DFT results

Q: What does r2SCAN+rVV10 give for the reaction SiH2Cl2(g) + H* → SiH2Cl* + HCl(g) (exchange with a surface group; the two bonds swap partners) at a surface C atom at a step's edge on H-terminated 4H-SiC(0001) with bilayer steps (2.62 nm² cell)?
A: The ΔE_ZPE of the intrinsic activation barrier (adsorbed state → TS) is -0.12 eV, the zero-point energy correction to the transition-state energy relative to the separated reactants is -0.11 eV, the ΔZPE_ads before reaction is 0.01 eV and the zero-point correction to ΔE_rxn, from the separated reactants to the separated products is -0.09 eV.

Q: What does r2SCAN+rVV10 give for the etch step NF3(g) → 2 F (each on 1 W) + NF (on 1 O) (NF3 breaking its N-F bond) on bare m-WO₃(001) surface (1.08 nm² cell)?
A: The change in zero-point energy from the adsorbed state to the transition state is -0.03 eV, the zero-point energy correction to the transition-state energy, relative to the separated reactants is 0.02 eV, the zero-point energy correction to the pre-reaction adsorption energy is 0.05 eV and the zero-point energy correction to the reaction energy, from separated reactants to product is 0.04 eV.

Q: What does r2SCAN+rVV10 give for the reaction Cu(acac)2 → Cu(acac)* + acac* (dissociative adsorption) on clean Ru(0001) (1.01 nm² cell) (remark: crowded by its periodic images; the saddle covers only a later part of the step; the saddle covers only part of the step)?
A: The zero-point correction to the activation barrier, from the start of the path is -0.01 eV and the zero-point energy correction to the transition-state energy relative to the separated reactants is -0.07 eV.

Q: What does r2SCAN+rVV10 give for the reaction GeH4(g) → GeH3* + H* (dissociative adsorption) at the two atoms of one dimer (bare Ge and bare Ge) on clean Si(001)-2×1 with its top two layers of Ge (2.36 nm² cell)?
A: The ΔE_ZPE of the intrinsic activation barrier (adsorbed state → TS) is -0.05 eV, the zero-point energy correction to the transition-state energy relative to the separated reactants is -0.03 eV, the ΔZPE_ads before reaction is 0.02 eV and the zero-point energy correction to the reaction energy from the separated reactants to the product is 0.03 eV.

Q: What does r2SCAN+rVV10 give for the reaction O-WF5* + GeH4 → O-WHF4* + GeH3F (ligand swap with a co-reactant; following O-H* + WF6 → O-WF5* + HF; the grafted W is bonded to one O of the surface) on α-cristobalite SiO₂(101) with 4.9 Q3 silanols (single Si-OH) per nm² (1.63 nm² cell)?
A: The ΔE_ZPE of the intrinsic activation barrier (adsorbed state → TS) is 0.05 eV, the zero-point energy correction to the transition-state energy relative to the separated reactants is 0.09 eV, the ΔZPE_ads before reaction is 0.04 eV and the zero-point correction to ΔE_rxn, from the separated reactants to the separated products is 0.03 eV.

Q: What does r2SCAN+rVV10 give for the reaction C2H5* → H* + C2H4(g) (β-hydride elimination; the group's β H atom goes to a surface As atom that is bonded to its site) at two bonded surface atoms (Al-C2H5 and bare As) on otherwise clean AlAs(110) (1.36 nm² cell)?
A: The ZPE contribution to the activation energy is -0.19 eV and the difference in zero-point energy between the separated products and the reactant state (products minus reactant) is -0.16 eV.

Task: estimate the r2SCAN+rVV10 result for the reaction H(g) + Cl* → HCl(g) (abstraction by a radical) at a surface Si atom on Cl-terminated Si(001)-(2×1) under −3.0% in-plane strain (2.22 nm² cell).
Answer: ΔE_ZPE of the intrinsic activation barrier (adsorbed state → TS) 0.00 eV, zero-point energy correction to the transition-state energy relative to the separated reactants 0.02 eV, ΔZPE_ads before reaction 0.02 eV and zero-point correction to ΔE_rxn, from the separated reactants to the separated products 0.14 eV

Q: What does r2SCAN+rVV10 give for the reaction SiMe3(NMe2) → SiMe3* + NMe2* (dissociative adsorption) on bare InAs(110) (1.57 nm² cell)?
A: The ΔE_ZPE of the intrinsic activation barrier (adsorbed state → TS) is -0.03 eV, the zero-point energy correction to the transition-state energy relative to the separated reactants is -0.03 eV, the ΔZPE_ads before reaction is 0.00 eV and the zero-point energy correction to the reaction energy from the separated reactants to the product is -0.02 eV.

Q: What does r2SCAN+rVV10 give for the etch step (*N)2(*NH)Si(NH2) + HF(g) → (*N)2(*NH)SiF + NH3(g) (HF replacing NH2) on Si₃N₄(0001) (β phase) covered by NH₂ at 6.0 per nm² and NH at 6.0 per nm² (1.50 nm² cell)?
A: The change in zero-point energy from the adsorbed state to the transition state is 0.07 eV, the zero-point energy correction to the transition-state energy, relative to the separated reactants is 0.15 eV, the zero-point energy correction to the pre-reaction adsorption energy is 0.08 eV and the change in zero-point energy from the separated reactants to the separated products is 0.03 eV.

Q: What does r2SCAN+rVV10 give for the reaction H* + H* → H2(g) (recombinative desorption) at the two atoms of one dimer (Si-H and Sn-H) on hydrogen-terminated Si(001)-2×1 surface (2.36 nm² cell) (remark: the surface rearranged as it relaxed)?
A: The ZPE contribution to the activation energy is -0.07 eV and the difference in zero-point energy between the separated products and the reactant state (products minus reactant) is -0.12 eV.

Q: What does r2SCAN+rVV10 give for the ligand transfer F* + SiHCl(CH3)2 → Cl* + SiHF(CH3)2, which hands Cl to a top Ga atom (originally bonded to 3 F and 2 O) on fluorine-passivated β-Ga₂O₃(010) with 11.6 fluorine atoms per nm² (1.37 nm² cell) (remark: the surface is metastable, as it has a lower form)?
A: The change in zero-point energy from the adsorbed state to the transition state is 0.01 eV, the zero-point energy correction to the transition-state energy, relative to the separated reactants is 0.04 eV and the zero-point energy correction to the pre-reaction adsorption energy is 0.03 eV.

Q: What does r2SCAN+rVV10 give for the etch step *HfBr2 + HBr(g) → *HfBr2-Br + H (on 1 O) (HBr splitting its H-Br bond; once the site has reacted with 2 HBr) on bare monoclinic HfO2(001) (1.06 nm² cell) (remark: the surface is metastable, as it has a lower form)?
A: The change in zero-point energy from the adsorbed state to the transition state is -0.03 eV, the zero-point energy correction to the transition-state energy, relative to the separated reactants is 0.01 eV and the zero-point energy correction to the pre-reaction adsorption energy is 0.04 eV.

Q: What does r2SCAN+rVV10 give for the reaction O-H* + HfCl4 → O-HfCl3* + HCl (first ligand exchange) on TiN(111), with a full layer of O in the places of the next N, and H on one O in three (0.93 nm² cell)?
A: The ΔE_ZPE of the intrinsic activation barrier (adsorbed state → TS) is -0.12 eV, the zero-point energy correction to the transition-state energy relative to the separated reactants is -0.10 eV, the ΔZPE_ads before reaction is 0.02 eV and the zero-point correction to ΔE_rxn, from the separated reactants to the separated products is -0.13 eV.

Task: estimate the r2SCAN+rVV10 result for the reaction Zn (adatom) + Ga (top layer) → Zn (top layer) + Ga (adatom) (an adatom's exchange into the top layer) on clean GaSb(110) (1.58 nm² cell).
Answer: ZPE contribution to the activation energy -0.01 eV and zero-point energy correction to the reaction energy -0.01 eV

Task: estimate the r2SCAN+rVV10 result for the reaction GeH4(g) + Cl* → H* + GeH3Cl(g) (exchange with a surface group; the two bonds swap partners) at a surface Ge atom on Cl/Ge(110) (1.36 nm² cell) (remark: includes the strain of a crowded layer).
Answer: ΔE_ZPE of the intrinsic activation barrier (adsorbed state → TS) -0.01 eV, zero-point energy correction to the transition-state energy relative to the separated reactants 0.01 eV, ΔZPE_ads before reaction 0.02 eV and zero-point correction to ΔE_rxn, from the separated reactants to the separated products 0.02 eV

Q: What does r2SCAN+rVV10 give for the reaction N2H4 → NHNH2* + H* (dissociative adsorption) on bare Mo(110) (1.12 nm² cell)?
A: The ΔE_ZPE of the intrinsic activation barrier (adsorbed state → TS) is -0.18 eV, the zero-point energy correction to the transition-state energy relative to the separated reactants is -0.11 eV, the ΔZPE_ads before reaction is 0.08 eV and the zero-point energy correction to the reaction energy from the separated reactants to the product is -0.08 eV.

Task: estimate the r2SCAN+rVV10 result for the etch step NF3(g) → F (on 3 Pd) + NF2 (on 1 Pd) (NF3 breaking its N-F bond) on clean Pd(111) (1.05 nm² cell) (remark: r2SCAN+rVV10's magnetism here may be an artefact).
Answer: change in zero-point energy from the adsorbed state to the transition state -0.05 eV, zero-point energy correction to the transition-state energy, relative to the separated reactants -0.04 eV, zero-point energy correction to the pre-reaction adsorption energy 0.01 eV and zero-point energy correction to the reaction energy, from separated reactants to product -0.04 eV

Q: What does r2SCAN+rVV10 give for the etch step *WOF3 + *F → WOF4(g) (the W is an adatom, and takes F from the terrace) on W(110) + 3.5 F nm⁻² (terrace) (1.13 nm² cell)?
A: The zero-point-energy contribution to the activation barrier is -0.01 eV and the ZPE correction to the reaction energy toward the non-interacting products is 0.00 eV.

Q: What does r2SCAN+rVV10 give for the reaction O-H* + Hf(NEtMe)4 → O-Hf(NEtMe)3* + HNEtMe (first ligand exchange) on hydroxylated monoclinic ZrO2(001), with 7.5 bridging OH per nm² (1.07 nm² cell) (remark: crowded by its periodic images)?
A: The ΔZPE‡ relative to the adsorbed pre-reaction complex is -0.08 eV and the zero-point energy correction to the transition-state energy relative to the separated reactants is -0.07 eV.

Q: What does r2SCAN+rVV10 give for the ligand transfer F* + Al(CH3)3 → CH3* + AlF(CH3)2, which hands CH3 to a top Sn atom (originally bonded to 6 F) on SnF₄ (001) surface (1.65 nm² cell) (remark: its electronic state is in doubt)?
A: The change in zero-point energy from the adsorbed state to the transition state is 0.03 eV and the zero-point energy correction to the pre-reaction adsorption energy is 0.04 eV.

Q: What does r2SCAN+rVV10 give for the reaction Zn(CH3)2(g) → ZnCH3* + CH3* (dissociative adsorption; ZnCH3 goes to the P atom and CH3 to the In atom) at two bonded surface atoms (bare In and bare P) on clean InP(110) (1.47 nm² cell)?
A: The ΔE_ZPE of the intrinsic activation barrier (adsorbed state → TS) is 0.02 eV, the zero-point energy correction to the transition-state energy relative to the separated reactants is 0.03 eV, the ΔZPE_ads before reaction is 0.01 eV and the zero-point energy correction to the reaction energy from the separated reactants to the product is 0.04 eV.

Q: What does r2SCAN+rVV10 give for the reaction MoOCl4 → MoOCl3* + Cl* (dissociative adsorption) on clean Co(0001) (0.84 nm² cell)?
A: The ΔE_ZPE of the intrinsic activation barrier (adsorbed state → TS) is 0.00 eV, the zero-point energy correction to the transition-state energy relative to the separated reactants is -0.02 eV, the ΔZPE_ads before reaction is -0.01 eV and the zero-point energy correction to the reaction energy from the separated reactants to the product is -0.01 eV.

Q: What does r2SCAN+rVV10 give for the reaction O-H* + Ga(NMe2)3 → O-Ga(NMe2)2* + HNMe2 (first ligand exchange) on wurtzite ZnO(0001) with a bridging hydroxyl coverage of 5.6 OH/nm² (1.08 nm² cell) (remark: the polar slab has an unscreened field)?
A: The ΔE_ZPE of the intrinsic activation barrier (adsorbed state → TS) is -0.01 eV, the zero-point energy correction to the transition-state energy relative to the separated reactants is 0.03 eV, the ΔZPE_ads before reaction is 0.04 eV and the zero-point correction to ΔE_rxn, from the separated reactants to the separated products is 0.08 eV.